Zn(C2H5)2-based thermal ALD of rhodium on Rh(111) from the acetylacetonate precursor Rh(C2H4)2(acac), doses: 10 Pa for 2 s then 100 Pa for 10 s, with 5 s purges, acac: acetylacetonate
functional: a mean-field microkinetic model on rev-vdW-DF2 (worse than guessing on published processes)
remark: this model missed its lab check; the model has no sink for the precursor's carbon, so any that stays limits growth; saturation is unsure, as dense layers rebuild the surface; no growth of Rh, with solid C favoured; that may be false, as this functional puts deposition too far uphill
net per-cycle Rh growth at 100 °C: 0.00 atoms/nm²
net per-cycle Rh growth at 200 °C: 0.00 atoms/nm²
net per-cycle Rh growth at 300 °C: 0.010 atoms/nm²
net per-cycle Rh growth at 400 °C: 0.044 atoms/nm²